{"formula": "O vacancy near the interface of SiO2 on both polar faces of 4H-SiC", "case": "5.2 Å into the amorphous SiO2 from interface 1, the Si face, (0001), of 4H-SiC against SiO2, total charge 0, reaction: Si-Si + a free H atom → Si• + H-Si, or a bridge of H", "xc": "RPBE", "remark": "one path at one site in one model; the start is hardly a minimum; the climb out of an intermediate well exceeds this barrier; more than one step, with one saddle converged; not checked against measurements", "forward energy barrier [eV]": 0.05}
{"formula": "Si dangling bond back-bonded to three Si atoms near the HfO2/Si(001) interface", "case": "0.6 Å into the Si from interface 1, the upper (001) face of Si against HfO2, total charge 0, reaction: Si• + HCl → Si-Cl + H", "xc": "HSE06 hybrid DFT", "remark": "one path at one site in one model; the bonds that change differ from those named; the released atom ends up bonded, not free; not checked against measurements", "forward energy barrier [eV]": 0.11, "barrier height for the reverse reaction [eV]": 1.52, "reaction energy ΔEr (EFS − EIS) [eV]": -1.41}
{"formula": "intact Si-O bond near the interface of nitrogen-treated SiO2 on Si(001)", "case": "0.9 Å into the amorphous SiO2 from interface 1, total charge 0, reaction: among the atoms of Si-O + H2O, a step that breaks O-H and forms Si-O and O-H", "xc": "r2SCAN meta-GGA", "remark": "one path at one site in one model; a more direct path may be much lower; a higher saddle may be missing; the reactants have a lower arrangement; not checked against measurements", "forward energy barrier [eV]": 2.01}